DFT results

formula, symmetry, case, functional, remark, result
Zr₆FeCd₅ intermetallic, No. 71, -, r2SCAN meta-GGA, -, density of states within about 0.4 eV of the Fermi energy 0.695 states/eV per atom
Cs₂SiH₆, No. 225, -2% uniaxial strain along [001], DFT-LDA, -, volume 15.2 Å³ per atom
InAlS2, R-3m, -, DFT (PBEsol), without LO-TO splitting, highest phonon wavenumber at q = 0 (without LO–TO splitting) 391 cm^-1
GaBr2, P-3m1, -, BEEF-vdW, -, bulk modulus B0 12 GPa
YGa intermetallic, No. 63, -1% uniaxial strain along [100], HSE12s, -, density of states within about 0.2 eV of the Fermi energy 0.689 states/eV per atom; Fermi-surface average of vF 3.404 10⁵ m/s; strain energy 0.740 meV/atom; uniaxial stress (tension positive) -0.945 GPa
Cd₅HgS₃TeSe₂, No. 8, -0.8% biaxial strain in the (001) plane, HSE06 hybrid DFT, -, unit-cell edge length a 15.80 Å; cell parameter along the b axis 4.281 Å; cell parameter along the c axis 10.34 Å; density ρ 5.635 g cm⁻³; average nearest-neighbour interatomic distance 2.593 Å; smallest first-neighbour distance of mercury 2.574 Å
Rh2CoAs, I4/mmm, on the lattice of Rh2CoSb, WC, -, magnetic moment 0.57 μB per atom
Pd3Ni4, Imm2, no spin, DFT (PBEsol), -, volume 12.3 Å³ per atom